monoclinic HfO2, barium–tin defect pair (Ba_Hf–Sn_Hf), charge -2, atom: Ba with 7 O at 2.39 to 2.65 Å, part of the defect | r²SCAN ΔSCF (remark: such values missed their lab check, which had only other elements) | Ba 3d BE shift referenced to the barium-on-hafnium defect with charge -2 0.14 eV | initial-state component of the Ba 3d XPS chemical shift, referenced to barium substituting for hafnium in the -2 charge state 0.13 eV | final-state screening term in ΔEB(Ba 3d) relative to Ba_Hf(q = -2) 0.01 eV